* orthorhombic CuBiSF2 (space group Cmcm): DFT-HSE06 calculated band-gap energy 3.12 eV
* VP2O7 (space group C2/c), Nb substituting for V, 1 in 4: DFT-HSE06 (remark: doubtful) calculated largest energy gap near the Fermi level 2.837 eV
* (110) tetragonal Ba2Cd surface (space group I4/mmm), 17.8 Å thick film: PBEsol+SOC E_vac − EF 2.57 eV
* (10-10) hexagonal Mg2RhAl3 surface (space group P6_3/mmc), 4.5 Å thick film: DFT-HSE06 E_vac − EF 3.83 eV
* (11-20) trigonal MgLaNi2P2 surface (space group P-3m1), 4.0 Å thick film: r2SCAN+rVV10 density of electronic states g(E) within roughly 0.2 eV on either side of the Fermi level 0.517 states/eV per atom
* SrCrF5 (space group C2/c): r2SCAN+rVV10 calculated largest energy gap near the Fermi level 2.320 eV, calculated E_gap (HOMO-LUMO) 2.320 eV
* (010) monoclinic Nb2VSe4 surface (space group C2/m), 3.4 Å thick film: DFT-PBEsol (remark: not the ground state) surface energy γ 0.84 J/m2
* orthorhombic Fe6B2Si (space group Immm): DFT (LDA) density of electronic states g(E) within roughly 0.4 eV on either side of the Fermi level 1.097 states/eV per atom, spin polarisation near the Fermi level -8.89 %, max. atomic spin moment ms 1.433 μ_B
* CaPtAl (space group Pbcm): DFT-PBEsol density of electronic states g(E) within roughly 0.4 eV on either side of the Fermi level 0.450 states/eV per atom
* VHfNbC3 (space group P3m1): MACE-MPA-0 (machine-learned potential) E_form -0.61 eV/atom
* BaMnP2Se8 (space group P-3), Si substituting for P, 1 in 6: DFT-PBEsol (remark: doubtful: the moment doesn't fit the electron count, so bands are partly filled on this k-mesh) total magnetic moment per cell 8.99 μ_B, max. atomic spin moment ms 2.637 μ_B
* monoclinic RuCo2CuAl4 (space group C2/m), manganese replacing cobalt (MnCo), site fraction 1/8: DFT-PBEsol ΔE_sub 0.95 eV